compound  case  theory  density of states within about 0.2 eV of the Fermi level [states/eV per atom]  mean Fermi velocity [10⁵ m/s]
cubic ZrN  under biaxial strain of +0.8% in the (110) plane  AM05  0.336  10.03